Crystal	Symmetry	Method	Result
F11 Fe6 O1	P1, #1	r²SCAN+U shifted to the HSE06 gap	refractive index in the long-wavelength limit 1.65; electronic contribution to the dielectric constant 2.72; RI at 589 nm 1.68; Δn(λ → ∞) 0.119; Δn(589 nm) 0.158; energy at which direct absorption first reaches 1 per micrometre 1.99 eV
Cs1 Er1 O12 P4	P2$_{1}$/c, #14	r²SCAN shifted to the HSE06 gap	refractive index in the long-wavelength limit 1.63; electronic contribution to the dielectric constant 2.67; RI at 589 nm 1.65; Δn(λ → ∞) 0.007; Δn(589 nm) 0.007; Abbe's number 80
Li2 O6 P1 V1	Pna2$_{1}$, #33	r²SCAN shifted to the HSE06 gap	refractive index in the long-wavelength limit 1.87; electronic contribution to the dielectric constant 3.51; RI at 589 nm 1.91; Δn(λ → ∞) 0.064; Δn(589 nm) 0.071; Abbe's number 30
F8 In2 Sr1 Ti1	P2/m, #10	r²SCAN+U+rVV10 shifted to the HSE06 gap	refractive index in the long-wavelength limit 1.90; electronic contribution to the dielectric constant 3.60; RI at 589 nm 2.09; Δn(λ → ∞) 0.161; Δn(589 nm) 0.309; energy at which direct absorption first reaches 1 per micrometre 2.28 eV
K1 Na3 Se6 U2	C2/m, #12	r²SCAN+rVV10 shifted to the HSE06 gap	refractive index in the long-wavelength limit 2.25; electronic contribution to the dielectric constant 5.07; RI at 589 nm 2.39; Δn(λ → ∞) 0.188; Δn(589 nm) 0.299; energy at which direct absorption first reaches 1 per micrometre 2.45 eV
Ag1 Fr1 La2 S4	Cmcm, #63	r²SCAN+rVV10 shifted to the HSE06 gap	refractive index in the long-wavelength limit 2.34; electronic contribution to the dielectric constant 5.47; RI at 589 nm 2.48; Δn(λ → ∞) 0.068; Δn(589 nm) 0.089; energy at which direct absorption first reaches 1 per micrometre 3.40 eV
Bi1 In1 Pd2 Ti2	I-42d, #122	r²SCAN shifted to the HSE06 gap	refractive index in the long-wavelength limit 4.89; electronic contribution to the dielectric constant 23.9; RI at 589 nm 4.41; Δn(λ → ∞) 0.023; Δn(589 nm) 0.051; energy at which direct absorption first reaches 1 per micrometre 0.97 eV
Cl6 Cs1 Sr1 U1	P-31c, #163	r²SCAN+U shifted to the HSE06 gap	refractive index in the long-wavelength limit 1.60; electronic contribution to the dielectric constant 2.56; RI at 589 nm 1.63; Δn(λ → ∞) 0.018; Δn(589 nm) 0.020; Abbe's number 25
Be1 Br4 Cd1	P-42c, #112	r²SCAN+rVV10 shifted to the HSE06 gap	refractive index in the long-wavelength limit 1.85; electronic contribution to the dielectric constant 3.43; RI at 589 nm 1.89; Δn(λ → ∞) 0.010; Δn(589 nm) 0.009; Abbe's number 29
Ac1 Al1 S4 Sr1	P2$_{1}$/m, #11	r²SCAN+rVV10 shifted to the HSE06 gap	refractive index in the long-wavelength limit 2.23; electronic contribution to the dielectric constant 4.98; RI at 589 nm 2.31; Δn(λ → ∞) 0.045; Δn(589 nm) 0.044; Abbe's number 20
Cs2 I5 Sc1	I4mm, #107	r²SCAN+rVV10 shifted to the HSE06 gap	refractive index in the long-wavelength limit 1.87; electronic contribution to the dielectric constant 3.51; RI at 589 nm 1.95; Δn(λ → ∞) 0.024; Δn(589 nm) 0.025; Abbe's number 16
Cl8 Li2 Na1 Sb1	P-1, #2	r²SCAN+rVV10 shifted to the HSE06 gap	refractive index in the long-wavelength limit 1.78; electronic contribution to the dielectric constant 3.19; RI at 589 nm 1.90; Δn(λ → ∞) 0.120; Δn(589 nm) 0.269; energy at which direct absorption first reaches 1 per micrometre 2.49 eV